Simulation summary

formula & space group & theory & incompressibility [GPa] \\
\hline
Ti-Sn compound Ti$_8$Sn & #63 & r²SCAN+rVV10 & 112 \\